Simulation summary

## amorphous InGaZnO4, O atom (bonded to 2 In and 1 Zn; 3.02 Å from the defect) at interstitial H (charge -1; as a hydroxyl; nearest metals Ga at 2.5 Å, In at 2.6 Å, Zn at 2.8 Å, Zn at 2.9 Å and In at 3.1 Å)
r²SCAN results
remark: such values missed their lab check; a learned potential made the glass; it may ionize in a larger cell; metals trap two of the electrons, and in HSE06 such forms are almost never as stable as charge +1
nuclear quadrupole coupling constant C_Q of ¹⁷O: 4.18 MHz
asymmetry ηQ of the quadrupole coupling tensor: 0.66

## amorphous InGaZnO_x (In/Ga/Zn molar ratio 2/1/1), O atom (bonded to 2 In and 1 Ga; 3.66 Å from the defect) at interstitial H (charge -1; as H on metal; nearest metals In at 1.9 Å, In at 2.0 Å, Ga at 3.2 Å, Ga at 3.3 Å and In at 3.3 Å)
LAK on r2SCAN geometries results
remark: such values missed their lab check; a learned potential made the glass; usually not the lowest form at this charge
nuclear quadrupole coupling constant C_Q of ¹⁷O: 4.22 MHz